{"formula": "amorphous InGaZnO_x (In/Ga/Zn molar ratio 10/1/1)", "case": "O atom (neighbours Ga at 1.88 Å (which has 4 O), In at 2.14 Å (5 O), In at 2.40 Å (6 O)), defect-free quenched configuration #4, spectral broadening 1 eV, measured ZnO peak used as the energy calibration standard", "xc": "LAK with a full core hole on r²SCAN geometries", "remark": "such values missed their lab check; a learned potential made the glass", "onset of the O K-edge absorption (where the cross-section reaches 0.25 Mb) [eV]": 531.41, "centroid of the O K-edge absorption (over 528 to 548 eV) [eV]": 538.17, "peak energy of the O K-edge absorption (the only peak) [eV]": 533.8}
{"formula": "vacuum-separated ZrO2 (101) slab containing 8 cation planes and constructed from the non-centrosymmetric orthorhombic structure (space group Pca2_1)", "case": "polar axis along c, 3 O per surface replaced by 2 F each, per 37 Å² cell", "xc": "r²SCAN+rVV10", "remark": "not checked against measurements; includes the effect of the field from its faces' net charge; it may have no barrier to the lower form; only metastable", "excess stress per face along the cell's 5.06 Å edge (positive if tensile) [N/m]": -0.55, "excess stress per face perpendicular to the cell's 5.06 Å edge (positive if tensile) [N/m]": -1.53, "magnitude of the shear excess stress per face along the cell's 5.06 Å edge [N/m]": 0.46}
{"formula": "gas-phase reaction SiF(CH3)3 → SiF(CH2)(CH3) + CH4", "xc": "transition-state theory on ωB97M(2)//PBE0-D3(BJ) with Lindemann falloff", "remark": "the same calculation in ωB97M-V missed its lab check on main-group rates", "log10 of the rate constant in s⁻¹ (300 °C, in 100 Pa of N2)": -20.4}
{"formula": "reaction intermediate of WOF4 + BH3 → WH(O)F3 + BH2F (ligand exchange, gas phase)", "case": "S = 0, new bonds formed and old bonds not yet broken", "xc": "ωB97M-V//ωB97X-D3(BJ) (ωB97X-V for some structures)", "remark": "not checked against measurements", "enthalpy at 298 K relative to the separated reactants [kJ/mol]": -43.1}
{"formula": "amorphous In-Ga-Zn oxide (In:Ga:Zn = 2:3:1)", "case": "Ga atom (bonded to 4 O at 1.81 to 1.87 Å), defect-free, quenched sample 1", "xc": "r²SCAN with semicore states", "remark": "such values missed their lab check; a learned potential made the glass", "quadrupole coupling C_Q of ⁷¹Ga [MHz]": 20.2}
{"formula": "InGaZnO4 quenched into the amorphous state at 270 K ps⁻¹", "case": "O atom (bonded to 2 In, 1 Ga and 1 Zn; 3.52 Å from the defect) at an O vacancy (charge 0; the missing O was bonded to 2 In, 1 Ga and 1 Zn; nearest metals Zn at 1.8 Å, In at 1.9 Å, In at 2.7 Å, Ga at 3.3 Å and Ga at 3.5 Å)", "xc": "r2SCAN meta-GGA", "remark": "such values missed their lab check; a learned potential made the glass; includes a lasting rearrangement of the glass", "quadrupole coupling C_Q of ¹⁷O [MHz]": -3.32, "field-gradient asymmetry η": 0.29}
{"formula": "bare Si(100), with buckled dimers (p(2×2))", "case": "C atom (in C3H10NSi; bonded to 3 H and Si; one of 3 alike) of reacted SiMe3(NHSiMe3) (split into C3H9Si (on Si) and C3H10NSi (on Si)), coverage 0.85 per nm²", "xc": "HSE06 ΔSCF on r²SCAN+rVV10 geometries", "remark": "not checked against measurements; other products may be lower", "core-level C 1s binding-energy shift (relative to C bonded to 3 H and Si in gaseous SiMe3(NHSiMe3)) [eV]": -0.74}
{"formula": "gas-phase reaction AsH2(tBu) + HF → AsH(tBu)F + H2", "xc": "ωB97M-V//PBE0-D3(BJ)", "reaction enthalpy at 298 K [kJ/mol]": -2.9, "Gibbs energy of reaction at 298 K and 1 bar [kJ/mol]": 2, "Gibbs energy of reaction at 500 K and 1 bar [kJ/mol]": 6, "Gibbs energy of reaction at 700 K and 1 bar [kJ/mol]": 10}